Computed values

## elementary step Al(N(CH3)2)I* → N(CH3)2* + AlI* on Al3Ta(110) (Al termination)
rev-vdW-DF2 results
remark: this method puts whole depositions too far uphill; the surface itself rearranges
reaction energy with each species adsorbed separately: 0.61 eV

## bare W(110), reaction [C2H5O]* + Mo(NtBu)2(NMe2)2 → NMe2* + [C2H5O]Mo(NtBu)2(NMe2) (Mo(NtBu)2(NMe2)2 = bis(tert-butylimido)bis(dimethylamido)molybdenum) at a full inhibitor layer of ethanol (bound by EtOH → C2H5O* + ½ H2; 6.7 per nm²), less one molecule per cell,, 1.48 nm² cell
r2SCAN+rVV10 results
remark: not checked against measurements; the reference layer relaxed to a lower form; the separated products may be too high
ΔE_rxn (separated reactants → separated products): 0.74 eV

## amorphous HfO2 with 6.7 OH per 100 Å² of surface, reaction O-H* + WCl5 → O-WCl4* + HCl, 1.19 nm² surface unit cell
HSE06-D3(BJ)//r2SCAN+rVV10 results
remark: not checked against measurements; one patch of a glass that a learned potential made; other bonds change too
energy of the adsorbed products relative to the separated reactants: -2.48 eV
ΔE_rxn (separated reactants → separated products): -1.96 eV
E_des of the gaseous product: 0.52 eV

## reaction Rh(EtCp)(chd)* → Rh(cyclo[CH2CHCHCHCHCH])(EtCp)* + H* on Rh(111), chd: 1,3-cyclohexadiene
RPBE//rev-vdW-DF2 results
remark: this method puts whole depositions too far uphill
reaction energy with each species adsorbed separately: -0.92 eV